DFT results

1. C₁₆H₁₅FN₂Pd (C2/c): r2SCAN+rVV10 shifted to the HSE06 gap refractive index at 589 nm (at 12° from c) 1.76, refractive index at 589 nm (at 15° from a) 1.88, refractive index at 589 nm (along b) 1.91
2. La₂Pt₈Sb (Amm2): DFT-r2SCAN absorption of a small sphere in water (400 to 700 nm) 16 μm²/μm³, absorption of a small sphere in water (700 to 1350 nm) 4.3 μm²/μm³
3. CrF₅In₂ (P1̄): r2SCAN+U mean electron mass 1.70 m_e
4. FePd₅V₂ (Pbam): DFT-r2SCAN states at the Fermi level 0.64 per eV per atom